Calculated properties

Mo3Te2Se4, sheet
functional: PET-OMat-S (machine-learned potential)
remark: doubtful: the cell and its end members may not have kept one structure
E_mix (reference: MoTe₂ and MoSe₂ sheets of the same type): 5.778 meV per atom

Mo₃Te₄Se₂, two-dimensional structure
functional: PET-OMAD-S (machine-learned potential)
remark: doubtful: the cell and its end members may not have kept one structure
E_mix (reference: MoTe₂ and MoSe₂ sheets of the same type): 2.308 meV per atom

Mo3TeSe5, sheet
functional: PW91
remark: doubtful: it includes the strain energy of another functional's geometry
E_mix (reference: MoTe₂ and MoSe₂ sheets of the same type): 5.983 meV per atom

MoTeSe, two-dimensional structure
functional: PBEsol
remark: doubtful: it includes the strain energy of another functional's geometry
E_mix (reference: MoTe₂ and MoSe₂ sheets of the same type): 11.85 meV per atom